Relaxed structures from a DFT study of these cases:
- a Si dangling bond (backed by two Si and one Ge) with N in place of the Si near the interface of SiO2 on Si0.75Ge0.25(110) strained to Si
- a Si dangling bond (backed by two Si and one Ge) near the interface of SiO2 on Si0.75Ge0.25(110) strained to Si

They can include metastable forms and reference structures, such as a clean host or a free molecule. Learned potentials proposed many of the starting structures, and made any amorphous part.

A periodic cell (Ge24H5NO73Si127), relaxed in HSE06:
230
Lattice="10.8886 0 0 0 11.5491 0 -0.1192 0.8476 31.2664" pbc="T T T"
Si 1.502 0.344 0.615
Si 1.517 4.106 0.571
Si 2.871 6.044 0.662
Si 1.461 7.903 0.652
Si 2.72 9.891 0.713
Si 2.929 2.228 0.758
Si 7.727 2.54 0.763
Si 7.737 5.69 0.752
Si 8.036 9.93 0.808
Si 6.613 0.324 0.884
Si 6.685 7.913 0.856
N 6.962 4.119 1.144
Si 9.466 2.254 2.437
Si 9.453 5.967 2.44
Si 10.866 0.337 2.466
Si 0.038 4.123 2.479
Ge 10.858 7.922 2.53
Ge 5.652 4.123 2.59
Si 4.14 6.01 2.628
Si 9.541 9.931 2.595
Si 4.162 2.218 2.713
Si 4.001 9.91 2.688
Si 5.368 0.238 2.817
Ge 5.41 8.009 2.819
Si 1.272 0.31 4.479
Si 8.199 2.201 4.474
Si 1.328 4.166 4.482
Si 2.751 6.015 4.537
Si 8.238 6.039 4.501
Si 1.332 7.906 4.541
Si 6.818 0.299 4.632
Ge 2.697 2.235 4.584
Si 6.895 4.131 4.619
Ge 2.637 9.904 4.607
Ge 8.212 9.908 4.593
Si 6.859 7.942 4.679
Si 0.017 0.259 6.471
Ge 9.507 2.17 6.477
Si 5.49 4.146 6.507
Ge 0.022 4.152 6.488
Si 4.112 6.047 6.475
Si 9.538 6.09 6.458
Si 0.031 7.967 6.51
Si 4.093 9.899 6.537
Si 9.575 9.89 6.545
Si 5.482 0.252 6.557
Ge 4.106 2.207 6.57
Si 5.458 7.978 6.562
Ge 1.378 0.268 8.45
Si 6.805 4.104 8.448
Ge 2.75 6.053 8.45
Ge 8.153 6.067 8.405
Si 6.826 0.26 8.476
Si 2.732 2.223 8.513
Si 8.154 2.19 8.453
Si 1.368 4.109 8.474
Si 1.37 7.998 8.453
Si 6.782 8.017 8.509
Si 2.77 9.874 8.486
Si 8.196 9.899 8.466
Si 4.045 2.202 10.444
Si 9.514 2.189 10.38
Si 0.015 4.087 10.398
Ge 5.45 4.126 10.424
Si 4.112 6.091 10.407
Ge 9.57 6.065 10.384
Si 0.048 8.023 10.408
Si 9.543 9.902 10.395
Si -0.007 11.823 10.415
Ge 5.44 11.813 10.433
Si 5.466 7.992 10.467
Si 4.066 9.862 10.455
Si 8.162 2.195 12.309
Si 1.348 4.103 12.337
Ge 2.707 6.069 12.332
Si 1.373 11.807 12.336
Si 2.707 2.189 12.372
Si 6.809 4.095 12.388
Ge 8.163 6.056 12.373
Si 1.335 8.025 12.386
Si 6.771 7.996 12.429
Si 2.736 9.902 12.402
Ge 8.193 9.901 12.372
Si 6.805 11.837 12.394
Ge 9.549 2.221 14.243
Si 4.081 2.173 14.282
Si 5.449 4.074 14.306
Si 0.04 4.157 14.286
Ge 4.126 6.072 14.319
Si 9.56 6.068 14.296
Si 0.002 7.984 14.337
Ge 0.046 11.782 14.329
Si 5.444 11.829 14.312
Si 5.453 8.04 14.391
Si 4.056 9.924 14.378
Si 9.512 9.865 14.366
Si 1.489 4.102 16.143
Si 2.809 2.171 16.243
Si 6.764 4.094 16.24
Ge 8.1 6.061 16.183
Si 6.776 11.829 16.246
Ge 8.224 2.197 16.262
Si 2.757 6.039 16.26
Si 8.099 9.912 16.251
Si 1.382 11.853 16.318
Ge 1.329 7.976 16.352
Si 6.709 8.025 16.394
Si 2.736 9.926 16.368
Si 9.541 5.943 18.039
Si 0.218 4.203 18.059
Si 4.147 2.182 18.192
Si 9.694 2.339 18.17
Si 5.479 4.106 18.214
Si 4.063 5.981 18.202
Si 10.673 7.985 18.232
Si 9.426 9.987 18.163
Si -0.012 11.824 18.238
Si 5.473 11.792 18.206
Si 5.302 7.946 18.384
Si 4.013 9.979 18.383
O 8.633 5.506 19.347
H 3.22 2.182 19.361
O 8.681 2.762 19.401
O 1.063 4.346 19.483
O 6.444 11.72 19.534
O 6.429 4.099 19.568
O 3.142 5.951 19.562
O 8.557 10.137 19.56
O 0.874 11.605 19.605
O 6.094 7.672 19.825
O 3.136 10.297 19.756
Si 8 4.135 19.934
Si 1.929 5.343 20.426
Si 0.291 7.936 20.51
Si 7.442 10.865 20.468
Si 1.775 10.669 20.571
O 1.042 6.571 20.978
O 1.08 9.271 20.974
H 9.864 7.952 21.177
O 6.685 9.707 21.305
Si 6.122 8.193 21.351
O 8.288 4.158 21.498
O 8.075 11.904 21.529
O 2.488 4.54 21.697
O 4.643 8.243 22.024
O 1.929 11.477 21.951
O 6.982 7.223 22.344
O 3.039 2.119 22.576
O 4.926 3.966 22.591
Si 3.33 3.695 22.756
Si 7.684 0.831 23.023
O 6.596 2.014 23.029
Si 8.708 4.607 22.969
O 9.167 6.163 23.079
Si 2.043 0.992 23.159
O 9.93 3.711 23.496
Si 6.062 3.414 23.615
Si 8.079 7.269 23.557
Si 4.444 8.354 23.627
O 0.672 1.689 23.669
O 8.41 8.858 23.719
O 9.007 1.264 23.812
O 7.336 4.388 23.818
O 6.998 11.155 23.787
O 3.211 9.309 23.985
Si 10.176 2.285 24.222
O 4.094 6.889 24.237
O 2.922 4.041 24.293
O 5.817 8.92 24.286
Si 7.218 9.719 24.441
O 2.667 11.799 24.458
H 0.381 9.211 24.773
O 0.782 10.078 24.811
Si 2.376 10.289 24.964
O 5.331 3.279 25.062
O 7.803 6.851 25.124
Si 3.887 3.804 25.582
O 10.073 2.526 25.831
Si 3.574 6.71 25.764
O 1.968 6.947 25.852
O 7.581 9.954 25.994
O 10.259 7.131 26.172
O 3.982 5.247 26.316
O 9.027 4.863 26.384
Si 8.784 6.459 26.359
H 6.654 0.733 26.52
O 2.847 10.062 26.5
O 3.277 2.687 26.562
O 4.303 7.862 26.617
Si 0.788 7.042 26.95
Si 9.448 3.437 27.016
Si 6.748 10.91 27.017
O 5.288 10.286 27.192
Si 4.035 9.307 27.293
O 1.334 1.335 27.79
O 8.152 2.812 27.762
O 8.173 6.985 27.762
O 0.893 5.798 27.946
O 0.993 8.342 27.87
Si 2.623 2.285 27.969
O 10.492 3.617 28.235
O 7.464 10.88 28.464
O 9.846 12.037 28.58
O 2.175 3.645 28.727
O 6.905 4.943 28.653
O 9.673 9.433 28.747
O 3.65 1.453 28.909
Si 0.804 4.487 28.854
O 3.804 8.966 28.863
O 5.909 2.641 29.038
Si 7.298 3.429 28.99
Si 7.256 6.466 28.986
O 5.875 7.289 29.038
Si 0.524 12.141 28.97
Si 0.357 9.201 29.06
O 1.099 10.637 29.13
Si 8.916 10.817 29.111
Si 4.703 8.044 29.849
Si 4.745 2.027 29.945
O 0.664 1.348 30.395
O 8.058 3.384 30.435
O 0.561 4.87 30.404
O 8.041 6.532 30.416
O 0.508 8.515 30.509
O 3.744 6.974 30.598
O 8.824 10.912 30.712
H 3.526 10.743 30.829
O 5.423 0.916 30.896
O 4.017 3.13 30.88
O 5.44 8.983 30.932

A periodic cell (Ge24H5NO73Si127, charge +1, net moment 1 μB), relaxed in HSE06:
230
Lattice="10.8886 0 0 0 11.5491 0 -0.1192 0.8476 31.2664" pbc="T T T"
Si 1.506 0.343 0.6
Si 1.52 4.104 0.557
Si 1.464 7.901 0.641
Si 2.936 2.227 0.744
Si 7.726 2.535 0.749
Si 7.74 5.686 0.743
Si 2.877 6.04 0.653
Si 2.723 9.887 0.7
Si 6.688 7.916 0.848
Si 8.039 9.931 0.797
Si 6.612 0.322 0.876
N 6.968 4.116 1.148
Si 9.468 2.252 2.427
Si 9.457 5.965 2.434
Si 10.872 0.331 2.455
Si 0.042 4.116 2.468
Ge 10.864 7.919 2.521
Ge 5.658 4.116 2.584
Si 4.141 6.008 2.626
Si 9.544 9.93 2.586
Si 4.164 2.216 2.705
Si 4.001 9.908 2.677
Si 5.37 0.232 2.814
Ge 5.415 8.001 2.816
Si 1.273 0.311 4.469
Si 8.203 2.192 4.461
Si 1.327 4.167 4.473
Si 2.754 6.012 4.532
Si 8.244 6.032 4.493
Si 1.33 7.906 4.536
Si 6.817 0.296 4.628
Ge 2.703 2.229 4.576
Si 6.898 4.131 4.62
Ge 2.644 9.895 4.602
Ge 8.22 9.902 4.585
Si 6.859 7.943 4.678
Si 0.023 0.25 6.464
Ge 9.505 2.173 6.47
Ge 0.027 4.144 6.48
Si 5.494 4.141 6.504
Si 4.111 6.048 6.473
Si 9.538 6.093 6.456
Si 0.035 7.962 6.508
Si 4.092 9.9 6.536
Si 9.572 9.891 6.544
Si 5.485 0.247 6.555
Ge 4.105 2.208 6.565
Si 5.463 7.972 6.564
Ge 1.372 0.274 8.448
Si 6.804 4.106 8.448
Ge 2.753 6.048 8.448
Ge 8.159 6.061 8.404
Si 6.822 0.263 8.477
Si 2.735 2.218 8.51
Si 8.159 2.183 8.45
Si 1.365 4.113 8.474
Si 1.366 8.001 8.456
Si 6.78 8.021 8.513
Si 2.77 9.87 8.486
Si 8.199 9.896 8.468
Si 4.04 2.207 10.447
Si 9.511 2.192 10.381
Si 0.017 4.082 10.399
Ge 5.452 4.122 10.424
Si 4.108 6.096 10.411
Ge 9.568 6.069 10.39
Si 0.05 8.019 10.413
Si 9.54 9.905 10.4
Si -0.005 11.819 10.42
Ge 5.441 11.81 10.436
Si 5.467 7.989 10.47
Si 4.059 9.868 10.459
Si 8.161 2.194 12.312
Si 1.344 4.108 12.342
Ge 2.708 6.067 12.338
Si 1.369 11.811 12.342
Si 2.707 2.188 12.377
Si 6.805 4.101 12.395
Ge 8.162 6.056 12.376
Si 1.332 8.028 12.394
Si 6.767 8.002 12.436
Si 2.736 9.901 12.41
Ge 8.191 9.901 12.378
Si 6.8 11.843 12.4
Ge 9.543 2.226 14.249
Si 4.077 2.177 14.29
Si 5.447 4.073 14.313
Si 0.038 4.158 14.291
Ge 4.122 6.075 14.328
Si 9.554 6.072 14.303
Si 0 7.984 14.343
Ge 0.044 11.783 14.337
Si 5.441 11.828 14.32
Si 5.452 8.04 14.398
Si 4.053 9.927 14.387
Si 9.508 9.87 14.374
Si 1.483 4.106 16.149
Si 6.759 4.098 16.248
Ge 8.095 6.062 16.188
Si 2.806 2.173 16.251
Ge 8.221 2.199 16.269
Si 2.752 6.041 16.266
Si 8.096 9.914 16.258
Si 6.773 11.833 16.253
Si 1.379 11.857 16.325
Ge 1.323 7.981 16.362
Si 6.706 8.028 16.402
Si 2.732 9.928 16.374
Si 9.537 5.946 18.046
Si 0.214 4.206 18.069
Si 4.141 2.184 18.201
Si 9.69 2.341 18.18
Si 5.472 4.109 18.225
Si 4.057 5.985 18.211
Si 10.669 7.986 18.242
Si 9.424 9.988 18.171
Si -0.015 11.826 18.247
Si 5.47 11.795 18.215
Si 5.298 7.947 18.393
Si 4.011 9.981 18.391
O 8.622 5.508 19.345
H 3.209 2.181 19.365
O 8.67 2.765 19.399
O 1.062 4.349 19.486
O 6.446 11.724 19.534
O 6.422 4.102 19.575
O 3.131 5.96 19.564
O 8.552 10.137 19.562
O 0.874 11.605 19.608
O 6.093 7.675 19.826
O 3.132 10.296 19.757
Si 7.994 4.138 19.942
Si 1.926 5.345 20.436
Si 0.286 7.937 20.524
Si 7.44 10.868 20.475
Si 1.774 10.67 20.579
O 1.034 6.57 20.986
O 1.077 9.273 20.977
H 9.856 7.957 21.182
O 6.678 9.71 21.305
Si 6.12 8.195 21.357
O 8.293 4.161 21.5
O 8.076 11.907 21.53
O 2.493 4.54 21.699
O 4.64 8.242 22.024
O 1.932 11.479 21.953
O 6.984 7.224 22.342
O 3.046 2.119 22.574
O 4.93 3.969 22.593
Si 3.335 3.694 22.759
Si 7.688 0.833 23.027
O 6.601 2.018 23.029
Si 8.712 4.61 22.973
O 9.169 6.167 23.08
Si 2.05 0.995 23.162
O 9.934 3.713 23.496
Si 6.066 3.417 23.617
Si 8.079 7.271 23.557
Si 4.444 8.355 23.629
O 0.678 1.692 23.667
O 8.41 8.86 23.718
O 9.014 1.264 23.811
O 7.34 4.392 23.82
O 7.001 11.157 23.788
O 3.21 9.308 23.988
Si 10.182 2.285 24.219
O 4.099 6.888 24.238
O 2.925 4.039 24.295
O 5.818 8.922 24.283
Si 7.219 9.72 24.442
O 2.674 11.801 24.46
H 0.382 9.218 24.763
O 0.782 10.085 24.813
Si 2.376 10.292 24.964
O 5.335 3.28 25.064
O 7.803 6.852 25.124
Si 3.891 3.805 25.583
O 10.081 2.525 25.829
Si 3.577 6.709 25.763
O 1.97 6.946 25.848
O 7.579 9.954 25.996
O 10.261 7.132 26.17
O 3.983 5.246 26.319
O 9.03 4.863 26.38
Si 8.787 6.459 26.353
H 6.649 0.735 26.519
O 2.845 10.065 26.502
O 3.283 2.688 26.564
O 4.302 7.861 26.621
Si 0.791 7.042 26.943
Si 9.453 3.437 27.008
Si 6.745 10.912 27.014
O 5.287 10.285 27.199
Si 4.033 9.307 27.291
O 1.336 1.332 27.786
O 8.155 2.811 27.754
O 8.177 6.98 27.761
O 0.898 5.8 27.944
O 0.996 8.342 27.866
Si 2.624 2.284 27.965
O 10.493 3.616 28.233
O 7.461 10.882 28.463
O 9.847 12.036 28.572
O 2.175 3.64 28.731
O 6.897 4.939 28.655
O 9.672 9.431 28.748
Si 0.805 4.486 28.846
O 3.646 1.451 28.912
O 3.802 8.966 28.864
O 5.918 2.626 29.036
Si 7.3 3.425 28.979
Si 7.257 6.462 28.978
O 5.882 7.293 29.038
Si 0.523 12.138 28.961
Si 0.356 9.199 29.053
O 1.097 10.635 29.136
Si 8.916 10.817 29.101
Si 4.705 8.044 29.841
Si 4.748 2.023 29.938
O 0.661 1.346 30.389
O 8.059 3.384 30.429
O 0.561 4.869 30.399
O 8.041 6.525 30.413
O 0.509 8.51 30.505
O 3.752 6.97 30.597
O 8.826 10.918 30.707
H 3.536 10.741 30.821
O 5.418 0.911 30.898
O 4.031 3.131 30.879
O 5.439 8.981 30.933
